Simulation summary

| compound | symmetry | case | theory | result |
|---|---|---|---|---|
| Ni3Ga2GeSi3 | Cmce | (401) face, no spin | r2SCAN | γ_surf 1.28 J/m² |
| IrSiTe3 | P-31m | (0001) face | r²SCAN+rVV10 | γ_surf 0.13 J/m² |
| Cs2GeSe3 | C2/m | - | r²SCAN+rVV10 | atomic volume 37.0 Å³/atom |
| neodymium(III) oxide (Nd2O3) | R-3c | ion: H, by: interstitial, directions: 3 | a learned potential (on structures that it relaxed and DFT didn't) | 3D migration barrier of interstitial H (machine-learning potential) 0.56 eV |